Computed values

aluminium nitride, Ca on the Al site complexed with a N monovacancy, in the q = -2 charge state
functional: r2SCAN
remark: such values missed their lab check, which had only other elements
initial-state shift in Al 2p core-electron binding energy (ΔCEBE) from its perfect-crystal value, for a single atom 2.2 Å from the defect center: -0.85 eV
initial-state Al 2p BE shift vs. pristine bulk (one atom at 2.3 Å from the defect center, lower-valued of 2 distinct environments there): -1.40 eV
Al 2p BE shift vs. defect-free bulk in the initial-state approximation (single atom 2.3 Å from the defect centre, higher-valued of 2 environments at this distance): -1.12 eV
initial-state shift in Al 2p core-electron binding energy (ΔCEBE) from its perfect-crystal value, for a single atom 2.9 Å from the defect center: -1.13 eV
initial-state Al 2p core-level binding-energy shift relative to the perfect crystal, averaged over 2 atoms 3.3 Å from the defect center: -1.02 eV